Simulation summary

1. rubidium lead fluoride Rb₂PbF₆ (P3̄m1): r²SCAN, of the electrons alone, at long wavelengths refractive index (RI) 1.500, optical birefringence 0.025
2. LiTaF6 (Fm-3m): PBEsol, of the electrons alone refractive index (RI) 1.431, optical birefringence 0.000
3. potassium bismuth fluoride K₃BiF₆ (Fm3̄m): r²SCAN, of the electrons alone, at long wavelengths refractive index (RI) 1.440, optical birefringence 0.000